Calculated properties

ZnLa2TiO6 (R-3); MACE-MPA-0 (machine-learned potential); formation energy from the elements -3.13 eV/atom
Mn2Se3 (R-3); DFT-PBEsol; formation energy from the elements -0.40 eV/atom
ordered GaSb0.5As0.5 (Pmn2_1); PBEsol+D3(BJ); formation energy from the elements -0.15 eV/atom
ZnSnSeTe (P-6m2); MACE-MPA-0 (machine-learned potential) (remark: doubtful: it includes the strain energy of another functional's geometry); formation energy from the elements -0.25 eV/atom
Sn5SiC6 (P31m); revTPSS (remark: doubtful: it includes the strain energy of another functional's geometry); formation energy from the elements 0.53 eV/atom
V4Co2O9F3 (C2); PBE+U; formation energy from the elements -2.31 eV/atom
LaVGe3 (P6_3/mmc); DFT-PBE; formation energy from the elements -0.57 eV/atom
AuSn3 (P4/mmm); DFT-PBEsol; formation energy from the elements 0.08 eV/atom
NaBiTi2O6 (P4/mmm); DFT (r2SCAN) (remark: doubtful: it includes the strain energy of another functional's geometry); formation energy from the elements -2.57 eV/atom
ZnCdSn2O6 (R3); AM05 (remark: doubtful: it includes the strain energy of another functional's geometry); formation energy from the elements -1.45 eV/atom
In3PAsSb (Pm); MACE-MPA-0 (machine-learned potential); formation energy from the elements -0.17 eV/atom
AlTaO4 (P-4m2); DFT-PBEsol; formation energy from the elements -2.84 eV/atom